Computed values

HfO2 glass, reaction Hf-O + H2 → Hf-H + H-O of one molecule with one Hf-O bond, at one representative 2 Å Hf–O bond, attacked Hf coordinated by 5 O, leaving O by 4 Hf at 102°, 108° and 123° to that bond | PBE0-D3(BJ) on r²SCAN+rVV10 geometries (remark: not checked against measurements; a learned potential made the glass; other bonds change too; the search is unsure in glasses with a metal) | pre-reactive complex energy relative to the separated reactants (free molecule and empty glass) 1.13 eV
a-SiBCN (8 at.% H, Si28B24N54C8H10 supercell), reaction Si-C + H2 → Si-H + H-C of one molecule with one Si-C bond, at one 1.77 Å bond picked for a low transition state and for a low product, with the attacked Si bonded to 2 N and 1 C, and the leaving C to 1 B and 2 Si at angles of 110° and 117° to the bond | r²SCAN on r²SCAN+rVV10 geometries (remark: not checked against measurements; the glass is a bond-switching model; this glass's gap and easiest reactions may be those of defects) | pre-reactive complex energy relative to the separated reactants (free molecule and empty glass) -0.03 eV
H-free amorphous silicon oxycarbide with 9 at.% C (Si42C10O64 model), reaction Si-O + HF → Si-F + H-O of one molecule with one Si-O bond, representative scissile bond of 1.61 Å, attacked Si center 4-fold coordinated by O, departing O 2-fold by Si with a bond angle of 122° | r²SCAN+rVV10 (remark: not checked against measurements; the glass is a bond-switching model) | pre-reactive complex energy relative to the separated reactants (free molecule and empty glass) -0.48 eV
Si-rich hydrogenated amorphous silicon nitride (a-SiN:H, 13 at.% H, Si52N56H16 supercell), reaction Si-N + HF → Si-F + H-N of one molecule with one Si-N bond, at one 1.79 Å bond picked for a low product, with the attacked Si bonded to 3 N and 1 Si, and the leaving N to 3 Si at angles of 111° and 128° to the bond | rev-vdW-DF2 on r²SCAN+rVV10 geometries (remark: not checked against measurements; the glass is a bond-switching model) | pre-reactive complex energy relative to the separated reactants (free molecule and empty glass) -0.21 eV
borophosphosilicate glass with three B and two P to 14 Si (modelled as Si28B6P4O75), reaction P=O + H2O → P(OH)-OH of one molecule with one P=O bond, at one 1.46 Å bond picked for a low transition state, with the attacked P bonded to 4 O, and the double bond's O to 1 P | r²SCAN+rVV10 (remark: not checked against measurements; the glass is a bond-switching model) | pre-reactive complex energy relative to the separated reactants (free molecule and empty glass) -0.22 eV
ZrO2 glass, reaction Zr-O + H2 → Zr-H + H-O of one molecule with one Zr-O bond, one bond selected for low ETS, r = 2.01 Å, CN(attacked Zr) = 7 O, CN(leaving O) = 2 Zr, θ(Zr–O–Zr) = 150° | r²SCAN+rVV10 (remark: not checked against measurements; a learned potential made the glass; the search is unsure in glasses with a metal) | pre-reactive complex energy relative to the separated reactants (free molecule and empty glass) 0.27 eV
Zr2Al2O7 glass, reaction Al-O + H2O → Al-OH + H-O of one molecule with one Al-O bond, at a representative 1.81 Å Al–O bond, with the attacked Al coordinated by 5 O, and the leaving O by 1 Al and 2 Zr at 112° and 133° to that bond | r²SCAN+rVV10 (remark: not checked against measurements; a learned potential made the glass; other bonds change too; the search is unsure in glasses with a metal) | pre-reactive complex energy relative to the separated reactants (free molecule and empty glass) 0.67 eV
amorphous SiCN:H with a hydrogen content of 39 at.% (simulation cell Si36N22C28H54), reaction Si-N + H2 → Si-H + H-N of one molecule with one Si-N bond, single bond of length 1.79 Å chosen for a low saddle-point energy, nearest neighbours 1 N and 3 C for the attacked Si and 3 Si for the leaving N, angles to the bond at the latter 106° and 115° | PBE0-D3(BJ) on r²SCAN+rVV10 geometries (remark: not checked against measurements; the glass is a bond-switching model) | pre-reactive complex energy relative to the separated reactants (free molecule and empty glass) -0.12 eV
organosilica glass (SiCOH) with equimolar CH3 and Si (model composition Si22C22O33H66), reaction Si-CH3 + NH3 → Si-NH2 + CH4 of one molecule with one Si-CH3 bond, 1.84 Å bond selected for a low-energy activated complex, first shell of 3 O and 1 C for the attacked Si, 3 H and 1 Si for the leaving C, Si–C–neighbor angles 111°, 111°, 112° | r²SCAN on r²SCAN+rVV10 geometries (remark: not checked against measurements; the glass is a bond-switching model) | pre-reactive complex energy relative to the separated reactants (free molecule and empty glass) -0.11 eV
HfSiO4 glass, reaction Hf-O + NH3 → Hf-NH2 + H-O of one molecule with one Hf-O bond, one bond selected for low ETS, r = 1.93 Å, CN(attacked Hf) = 6 O, CN(leaving O) = 2 Hf, θ(Hf–O–Hf) = 144° | PBE0-D3(BJ) on r²SCAN+rVV10 geometries (remark: not checked against measurements; a learned potential made the glass; other bonds change too; the search is unsure in glasses with a metal) | pre-reactive complex energy relative to the separated reactants (free molecule and empty glass) -0.69 eV
TiSi2O6 glass, reaction Ti-O + H2O → Ti-OH + H-O of one molecule with one Ti-O bond, at a 1.8 Å scissile bond chosen as representative, where the attacked titanium has 5 O ligands and the leaving oxygen binds 1 Si and 1 Ti at 123° to the bond | rev-vdW-DF2 on r²SCAN+rVV10 geometries (remark: not checked against measurements; a learned potential made the glass; other bonds change too; the search is unsure in glasses with a metal) | pre-reactive complex energy relative to the separated reactants (free molecule and empty glass) -0.57 eV
amorphous SiOₓ with x = 1.75 (modelled as Si40O70), reaction Si-Si + H2O → Si-OH + H-Si of one molecule with one Si-Si bond, at one 2.29 Å bond picked for a low transition state and as typical, with the attacked Si bonded to 3 O and 1 Si, and the leaving Si to 3 O and 1 Si at angles of 100°, 109° and 120° to the bond | r²SCAN+rVV10 (remark: not checked against measurements; the glass is a bond-switching model) | pre-reactive complex energy relative to the separated reactants (free molecule and empty glass) 0.18 eV
amorphous SiOCN with 11% H (modelled as Si40O40N18C10H14), reaction Si-O + H2O → Si-OH + H-O of one molecule with one Si-O bond, at one 1.65 Å bond picked for a low transition state, with the attacked Si bonded to 2 O and 2 N, and the leaving O to 2 Si at an angle of 134° to the bond | rev-vdW-DF2 on r²SCAN+rVV10 geometries (remark: not checked against measurements; the glass is a bond-switching model) | pre-reactive complex energy relative to the separated reactants (free molecule and empty glass) -0.61 eV
organosilicate glass (SiCOH) with CH2 as a quarter of its bridges (modelled as Si32C16O48H32), reaction Si-C + NH3 → Si-NH2 + H-C of one molecule with one Si-C bond, at one 1.87 Å bond picked as typical, with the attacked Si bonded to 2 O and 2 C, and the leaving C to 2 H and 2 Si at angles of 109°, 110° and 111° to the bond | r²SCAN on r²SCAN+rVV10 geometries (remark: not checked against measurements; the glass is a bond-switching model) | pre-reactive complex energy relative to the separated reactants (free molecule and empty glass) -0.26 eV
SrTiO3 glass, reaction Ti-O + H2O → Ti-OH + H-O of one molecule with one Ti-O bond, one representative bond, r = 1.78 Å, attacked atom Ti (neighbors O ×4), leaving atom O (neighbors Ti ×1, Sr ×3, angles to the bond 99°/108°/133°) | r²SCAN+rVV10 (remark: not checked against measurements; a learned potential made the glass; other bonds change too; the search is unsure in glasses with a metal) | pre-reactive complex energy relative to the separated reactants (free molecule and empty glass) -0.73 eV
amorphous MgSiO3, reaction Mg-O + HF → Mg-F + H-O of one molecule with one Mg-O bond, at one 2.02 Å bond picked for a low product, with the attacked Mg bonded to 5 O, and the leaving O to 1 Si and 2 Mg at angles of 91° and 137° to the bond | r²SCAN on r²SCAN+rVV10 geometries (remark: not checked against measurements; a learned potential made the glass; other bonds change too; the search is unsure in glasses with a metal; counted from a lower form of the glass) | pre-reactive complex energy relative to the separated reactants (free molecule and empty glass) -1.01 eV
PSG with a cation fraction P/(P + Si) of 1/9 (model Si32P4O74), reaction P=O + HF → P(F)-OH of one molecule with one P=O bond, at one 1.46 Å bond picked as typical, with the attacked P bonded to 4 O, and the double bond's O to 1 P | PBE0-D3(BJ) on r²SCAN+rVV10 geometries (remark: not checked against measurements; the glass is a bond-switching model) | pre-reactive complex energy relative to the separated reactants (free molecule and empty glass) -0.54 eV
SiO2 glass with six Si atoms per OH group (represented by Si36O75H6), reaction Si-O + H2 → Si-H + H-O of one molecule with one Si-O bond, representative scissile bond of 1.62 Å, attacked Si center 4-fold coordinated by O, departing O 2-fold by Si with a bond angle of 131° | PBE0-D3(BJ) on r²SCAN+rVV10 geometries (remark: not checked against measurements; the glass is a bond-switching model) | pre-reactive complex energy relative to the separated reactants (free molecule and empty glass) 0.40 eV
a-SiC:H with 42 at.% H (modeled as Si40C44H60), reaction Si-C + H2 → Si-H + H-C of one molecule with one Si-C bond, single typical site, bond length 1.88 Å, first shell of target Si: 4 C, of leaving C: 2 H and 2 Si, angles to the bond at C: 107°, 108°, 111° | r²SCAN on r²SCAN+rVV10 geometries (remark: not checked against measurements; the glass is a bond-switching model) | pre-reactive complex energy relative to the separated reactants (free molecule and empty glass) -0.01 eV
TiO2 glass, reaction Ti-O + NH3 → Ti-NH2 + H-O of one molecule with one Ti-O bond, one bond selected for low ETS, r = 1.78 Å, CN(attacked Ti) = 5 O, CN(leaving O) = 2 Ti, θ(Ti–O–Ti) = 131° | r²SCAN on r²SCAN+rVV10 geometries (remark: not checked against measurements; a learned potential made the glass; the search is unsure in glasses with a metal) | pre-reactive complex energy relative to the separated reactants (free molecule and empty glass) -0.25 eV
low-k organosilicate glass (SiCOH) with a 2:3 CH3:Si ratio (Si27C18O45H54 supercell), reaction Si-O + H2S → Si-SH + H-O of one molecule with one Si-O bond, a single typical 1.62 Å bond between the attacked Si (bound to 3 O, 1 C) and the leaving O (bound to 2 Si, bond angle 150°) | PBE0-D3(BJ) on r²SCAN+rVV10 geometries (remark: not checked against measurements; the glass is a bond-switching model) | pre-reactive complex energy relative to the separated reactants (free molecule and empty glass) -0.36 eV
HfAl2O5 glass, reaction Hf-O + H2O → Hf-OH + H-O of one molecule with one Hf-O bond, at one 3.89 Å bond picked for a low transition state and for a low product, with the attacked Hf bonded to 6 O, and the leaving O to 1 Al and 2 Hf at angles of 64°, 67° and 134° to the bond | r²SCAN+rVV10 (remark: not checked against measurements; a learned potential made the glass; other bonds change too; the search is unsure in glasses with a metal; counted from a lower form of the glass) | pre-reactive complex energy relative to the separated reactants (free molecule and empty glass) -1.22 eV
Hf2Si2O5N2 glass, reaction Si-N + H2O → Si-OH + H-N of one molecule with one Si-N bond, attack at Si bearing 2 O and 2 N, one 1.7 Å bond chosen as representative, leaving N attached to 3 Si with its other bonds 122° and 123° from it | r²SCAN on r²SCAN+rVV10 geometries (remark: not checked against measurements; a learned potential made the glass; other bonds change too; the search is unsure in glasses with a metal) | pre-reactive complex energy relative to the separated reactants (free molecule and empty glass) -1.28 eV
a-Si:H (10% H, H12Si108 cell), reaction Si-H + HF → Si-F + H2 of one molecule with one Si-H bond, at one 1.49 Å bond picked for a low transition state, with the attacked Si bonded to H at 1.49, H at 1.49, Si at 2.30 and Si at 2.30 Å, and the leaving H to Si at 1.49 Å, the 2nd of 2 such | r²SCAN on r²SCAN+rVV10 geometries (remark: not checked against measurements; a learned potential made the glass; some cells of the glass have a lower form) | pre-reactive complex energy relative to the separated reactants (free molecule and empty glass) -0.27 eV